Sn3RhRu2Sc3 (P-62m); r2SCAN meta-GGA; Ru NQCC (absolute value) 109 MHz; Ru NQR frequency ν_NQR (highest line) 32.6 MHz; V_zz(Rh) 10.5 ×10²¹ V/m²; Rh-site field-gradient asymmetry parameter 0.00; V_zz(Sn) 14.3 ×10²¹ V/m²; Sn-site field-gradient asymmetry parameter 0.18